Simulation summary

Formula  Symmetry  System  Theory  Formation energy [eV per atom]  lab value
Sc3Os3GeSi2  P-62m, No. 189  -  r2SCAN  -0.74  -
Sr2ZnBeF8  I-4, No. 82  -  r²SCAN+rVV10  -3.67  -
DyHfGa6  Fm-3m  -  BEEF-vdW  -0.41  -
ZrSBr  I-4m2, No. 119  treated as non-magnetic  r2SCAN  -1.69  -
Rb3W2Mo4As6  I4/mmm, No. 139  -  r2SCAN  -0.33  -
Tl2BrF  R-3m  -  r²SCAN+rVV10  -1.36  -
TiCu2Si2  I4/mmm, No. 139  -  r2SCAN  -0.30  -
Cs3Rh6Pb10  R-3m  -  PBE  -0.12  -
CuAlSeS  Pmc21, No. 26  -  r²SCAN+rVV10  -0.83  -
Ti4N5  C2/m, No. 12  -  r2SCAN  -1.73  -
Co2PtCu  R-3m, No. 166  -  r2SCAN  -0.11  -
CaPtAl4Si2  R-3m  -  r2SCAN  -0.60  -
AlAsO4  Cmmm, No. 65  -  r²SCAN+rVV10  -2.24  AlAsO4 (P3121): formation enthalpy -1431.1 kJ/mol (298.15 K)
La2GeI2  R-3m, No. 166  -  r²SCAN+rVV10  -1.49  -
CaHPO4  C2  -  r2SCAN  -2.57  CaHPO4 (P-1): formation enthalpy -1814.4 kJ/mol (single crystal, 298 K)
Sr2TeCl2  P-3m1, No. 164  -  r²SCAN+rVV10  -2.56  -
LiAlSi  F-43m, No. 216  -  r2SCAN  -0.25  -
La2Pt2InGe2Sb  Immm, No. 71  -  r2SCAN  -1.01  -
ZrGeO4  I41/a, No. 88  -  r2SCAN  -2.80  -
NdGaSi  I41md  -  r2SCAN  -0.80  -
La2PtGe  Amm2  -  r2SCAN  -1.11  -
SnCl2F2  I4/mmm, No. 139  -  rev-vdW-DF2  -1.78  -
orthorhombic perovskite PbZrO3  Pbam, No. 55  -  r2SCAN  -2.71  -
BaW2P2  I4/mmm  no spin  PBE  -0.51  -